DFT results

RuAl2 [I4/mmm] (at 10 GPa) was studied in GGA-PBEsol, where its relative volume change equals -4.886 %.
NbMoN2 [P-6m2] was studied in PET-OMat-S (machine-learned potential), where its bulk modulus equals 317 GPa.
Within r2SCAN+D3(BJ), ordered Cs0.5K0.5F [P4/mmm] is found to have an average volume per atom of 23.4 Å³/atom.
Al4TeSeS2 [P3m1] was studied in PBE+D3(BJ), where its density ρ equals 3.240 g/cc, its average nearest-neighbor distance ⟨d_NN⟩ equals 2.439 Å, its a equals 3.726 Å, its cell parameter along the c axis equals 16.14 Å and its Al-site bond length averaged over the 4 nearest neighbours equals 2.473 Å.
Si2GeC [P-4m2] (+1.6% strain along the [110] axis, no transverse cell relaxation) was studied in GGA-PBE, where its computed bandgap energy equals 0.00 eV.
LaN [P63mc] (on the lattice of AcN) was studied in MACE-MPA-0 (machine-learned potential) (remark: without LO-TO splitting), where its highest Γ-point phonon frequency equals 360 1/cm.
Within r2SCAN+rVV10, IrAl2 [I4/mmm] is found to have an electronic density of states near the Fermi level (within about 0.2 eV) of 0.312 states/eV per atom and an average Fermi velocity of 5.683 10⁵ m/s.
LaLuTi2O6 [I-42m] was studied in SevenNet-0 (machine-learned potential), where its minimum optical phonon frequency ω_min at the Γ point (imaginary modes negative) equals -172.0 1/cm.
Within revPBE, NbN [Fm-3m] (at 10 GPa) is found to have an electronic density of states near the Fermi level (within about 0.2 eV) of 0.482 states/eV per atom and an average Fermi velocity of 8.365 10⁵ m/s.
YAlO3 [R32] (biaxially strained by +2% in the (0001) plane) was studied in r²SCAN, where its strain along the (0001) plane normal equals -2.009 %.
L12 Pt3Sn [Pm-3m] was studied in GGA-PBE, where its electronic density of states near the Fermi level (within about 0.2 eV) equals 0.313 states/eV per atom and its average Fermi velocity equals 3.140 10⁵ m/s.
Within GGA-PBEsol, HfSnO4 [I41/a] (at 8 GPa) is found to have a hole effective mass (harmonic mean over directions) of 1.850 mₑ.